Computed values

| crystal | symmetry | theory | result |
|---|---|---|---|
| D023 MnPd3 | No. 139 | DFT-r2SCAN | mean Mn Bader volume 10.8 Å^3; mean Pd Bader volume 16.2 Å^3 |
| Li2NiRh2O6 (lithium nickel rhodium oxide) | No. 12 | r2SCAN+U | mean Li Bader volume 3.0 Å^3; mean Ni Bader volume 8.0 Å^3; mean Rh Bader volume 11.1 Å^3; mean O Bader volume 12.2 Å^3 |
| CsCuAsO4 | C2/m | r2SCAN+U | mean Cs Bader volume 37.3 Å^3; mean Cu Bader volume 12.4 Å^3; mean As Bader volume 7.6 Å^3; mean O Bader volume 16.1 Å^3 |
| intermetallic La3Mn2Sn7 | No. 65 | DFT-r2SCAN | mean La Bader volume 24.7 Å^3; mean Mn Bader volume 16.3 Å^3; mean Sn Bader volume 30.3 Å^3 |
| intermetallic LaRh2Zn9 | No. 141 | DFT-r2SCAN | mean La Bader volume 22.4 Å^3; mean Rh Bader volume 19.0 Å^3; mean Zn Bader volume 14.4 Å^3 |
| Ca2MnF6 | P42/mnm | r2SCAN+U | mean Ca Bader volume 11.9 Å^3; mean Mn Bader volume 10.3 Å^3; mean F Bader volume 16.7 Å^3 |
| YPt3B (yttrium platinum boride) | No. 11 | DFT-r2SCAN | mean Y Bader volume 13.3 Å^3; mean Pt Bader volume 19.7 Å^3; mean B Bader volume 6.4 Å^3 |
| SrLaFeO4 (strontium lanthanum iron oxide) | No. 107 | r2SCAN+U | mean Sr Bader volume 16.0 Å^3; mean La Bader volume 18.4 Å^3; mean Fe Bader volume 7.2 Å^3; mean O Bader volume 13.4 Å^3 |
| KSb3O4Cl2 | No. 38 | DFT-r2SCAN | mean K Bader volume 17.5 Å^3; mean Sb Bader volume 18.6 Å^3; mean O Bader volume 13.4 Å^3; mean Cl Bader volume 28.7 Å^3 |
| Ti3AuH3 (titanium gold hydride) | No. 223 | DFT-r2SCAN | mean Ti Bader volume 10.1 Å^3; mean Au Bader volume 27.1 Å^3; mean H Bader volume 5.2 Å^3 |
| Nb4PtC2 | Cmcm | DFT-r2SCAN | mean Nb Bader volume 13.1 Å^3; mean Pt Bader volume 23.1 Å^3; mean C Bader volume 11.9 Å^3 |
| K2TiO2S | No. 15 | DFT-r2SCAN | mean K Bader volume 19.9 Å^3; mean Ti Bader volume 8.1 Å^3; mean O Bader volume 16.3 Å^3; mean S Bader volume 34.4 Å^3 |